Calculated properties

DD-r2SCANH gives Ba2SrCaSe4 [P2/m] (on the lattice of Ba2SrCaTe4) a calculated min. direct gap of 3.841 eV.

HSE06 gives ordered In$_{0.2}$Al$_{0.8}$P$_{0.6}$As$_{0.4}$ [Imm2, #44] (-1.2% isotropic strain within the (001) plane) a calculated min. direct gap of 2.271 eV, an E$_{strain}$ of 2.515 meV/atom and a direction-averaged in-plane stress σ$_{ip}$ (positive for tension) of -1.517 GPa.

GGA-PBEsol predicts that K1 S1 Se1 Tl1 [I2$_1$2$_1$2$_1$, #24] has a calculated min. direct gap of 0.824 eV.

GGA-PBEsol gives the yttrium indium aluminum nitride YIn$_2$AlN$_4$ [Pm, #6] a calculated min. direct gap of 0.961 eV.